Computed values

compound	case	method	remark	result
the gas-phase protolysis GeCl(OH)3 + H2O → Ge(OH)4 + HCl	-	r²SCAN-D4//ωB97X-D3(BJ)	-	H(products) − H(reactants) at 298 K 25.0 kJ/mol
the gas-phase abstraction SiH(N(CH3)2)3 + F → SiH(N(CH2)(CH3))(N(CH3)2)2 + HF	-	ωB97M-V//ωB97X-D3(BJ)	-	H(products) − H(reactants) at 298 K -182.1 kJ/mol; reaction Gibbs free energy (T = 100 °C, p = 1 bar) -192.6 kJ/mol; reaction Gibbs free energy (T = 200 °C, p = 1 bar) -195.8 kJ/mol; reaction Gibbs free energy (T = 300 °C, p = 1 bar) -199.1 kJ/mol; reaction Gibbs free energy (T = 400 °C, p = 1 bar) -202.4 kJ/mol
homogeneous gas reaction in which SiH₂I₂ and SiCl(CH₃)₃ swap ligands to yield SiHClI₂ and SiH(CH₃)₃	-	PW6B95-D3(BJ)//ωB97X-D3(BJ)	not checked against measurements	H(products) − H(reactants) at 298 K 24.8 kJ/mol
gas-phase oxidative addition NbHCp2 + CH3OH → NbH2(CH3O)Cp2	-	ωB97M-V//ωB97X-D3(BJ)	this method missed its lab check on transition metals' reaction enthalpies; the path may end in a higher isomer of the product	H(products) − H(reactants) at 298 K -83.3 kJ/mol; reaction Gibbs free energy (T = 100 °C, p = 1 bar) -15.2 kJ/mol; reaction Gibbs free energy (T = 200 °C, p = 1 bar) 3.3 kJ/mol; reaction Gibbs free energy (T = 300 °C, p = 1 bar) 21.7 kJ/mol; reaction Gibbs free energy (T = 400 °C, p = 1 bar) 40.0 kJ/mol
the gas-phase ligand exchange Ir(acac)(cod) + AlCl3 → Ir(cod)Cl + Al(acac)Cl2	acac: acetylacetonate, cod: 1,5-cyclooctadiene	r²SCAN-D4//ωB97X-D3(BJ)	not checked against measurements	H(products) − H(reactants) at 298 K -70.1 kJ/mol
protolysis of Zr(N(CH₃)₂)4 by HI in the gas phase, giving Zr(N(CH₃)₂)3I and HN(CH₃)₂	-	PW6B95-D3(BJ)//ωB97X-D3(BJ)	the same calculation in ωB97M-V missed its lab check on transition metals' reaction enthalpies	H(products) − H(reactants) at 298 K -122.5 kJ/mol
gas-phase ligand exchange via proton transfer AlH(CH₃)₂ + (CH₃)₂NNH₂ → Al(CH₃N(CH₃)NH)(CH₃)₂ + H₂	-	r²SCAN-D4//ωB97X-D3(BJ)	-	H(products) − H(reactants) at 298 K -102.8 kJ/mol
silylation channel of the gas-phase NiCl₂ + Si₂Cl₆ reaction leading to Ni(SiCl₃)Cl + SiCl₄	-	PW6B95-D3(BJ)//ωB97X-D3(BJ)	not checked against measurements; an atom bridges the metal and another atom in the product	H(products) − H(reactants) at 298 K 6.7 kJ/mol
TiF₄ + PH₃ → Ti(PH₂)F₃ + HF (gas-phase protonolysis)	-	PW6B95-D3(BJ)//ωB97X-D3(BJ)	the same calculation in ωB97M-V missed its lab check on transition metals' reaction enthalpies	H(products) − H(reactants) at 298 K 143.6 kJ/mol
gas-phase protolysis Sc(MeCp)3 + CH3OH → Sc(CH3O)(MeCp)2 + MeCpH	MeCpH: 1-methylcyclopentadiene	r²SCAN-D4//ωB97X-D3(BJ)	the same calculation in ωB97M-V missed its lab check on transition metals' reaction enthalpies	H(products) − H(reactants) at 298 K -55.2 kJ/mol
homogeneous gas reaction in which WO₂(CH₃)Cl and Al(CH₃)₃ swap ligands to yield WO₂(CH₃)₂ and Al(CH₃)₂Cl	-	PBE0-D3(BJ)//ωB97X-D3(BJ)	not checked against measurements	H(products) − H(reactants) at 298 K -33.7 kJ/mol
Ti(OH)₂F₂ + H₂O → Ti(OH)₃F + HF (gas-phase protonolysis)	-	CCSD(T)//ωB97X-D3(BJ)	the same calculation in ωB97M-V missed its lab check on transition metals' reaction enthalpies	H(products) − H(reactants) at 298 K 40.0 kJ/mol
gas-phase ligand exchange via proton transfer RuF₅ + CH₃CH(CH₃)OH → Ru(CH₃CH(CH₃)O)F₄ + HF	-	PW6B95-D3(BJ)//ωB97X-D3(BJ)	the same calculation in ωB97M-V missed its lab check on transition metals' reaction enthalpies	H(products) − H(reactants) at 298 K -83.2 kJ/mol
NiCl₂ + PH₃ → Ni(PH₂)Cl + HCl (gas-phase protonolysis)	-	r²SCAN-D4//ωB97X-D3(BJ)	the same calculation in ωB97M-V missed its lab check on transition metals' reaction enthalpies	H(products) − H(reactants) at 298 K 79.9 kJ/mol
the gas-phase protolysis Nb(CH3)3Cl2 + HCOOH → Nb(HCOO)(CH3)2Cl2 + CH4	-	PW6B95-D3(BJ)//ωB97X-D3(BJ)	the same calculation in ωB97M-V missed its lab check on transition metals' reaction enthalpies	H(products) − H(reactants) at 298 K -140.8 kJ/mol
bimolecular gas-phase O-transfer step from CuI + N₂O to CuOI + N₂	-	r²SCAN-D4//ωB97X-D3(BJ)	the same calculation in ωB97M-V missed its lab check on transition metals' reaction enthalpies	H(products) − H(reactants) at 298 K -53.6 kJ/mol